Simulation summary

Compound & Space group & System & Functional & Remark & net spin magnetization integrated over the cell [μ_B] \\
\hline
Ni5 Sn1 & R32, #155 & v_Ni (q = 0) center (next to 9 Ni and 3 Sn), periodic cell with 24 atoms & r2SCAN & doubtful & 7.017 \\